First-principles data

* clean TiN(100), Br atom (in Br3Si; bonded to Si) of reacted SiBr4 (split into Br3Si (on Ti) and Br (on Ti)), surface coverage 0.86 nm⁻²: r²SCAN ΔSCF on r²SCAN+rVV10 geometries (remark: not checked against measurements; other products may be lower) initial-state part of the Br 3d5/2 shift (relative to Br bonded to Si in gaseous SiBr4, after adding the adsorbate-free surface's work function) -2.16 eV